Task: estimate the Stillinger-Weber (force field) result for HgCd₂SSe₂ (P1, #1).
Answer: vt (polycrystal) 2.146 km s⁻¹ and Debye temperature ΘD from the average sound velocity 237.7 K

Task: estimate the PET-OMAD-S (machine-learned potential) result for Au₂Nb₃Hf₃ (R32, #155).
Answer: vt (polycrystal) 2.246 km s⁻¹ and Debye temperature ΘD from the average sound velocity 282.6 K

Task: estimate the MACE-MPA-0 (machine-learned potential) result for Nb10MnRe (I4/mmm).
Answer: vt (polycrystal) 2.060 km s⁻¹ and Debye temperature ΘD from the average sound velocity 268.5 K

Q: What does HSE06 give for MnZr₂B₄ (Immm, #71) (remark: doubtful)?
A: The vt (polycrystal) is 4.714 km s⁻¹ and the Debye temperature ΘD from the average sound velocity is 688.0 K.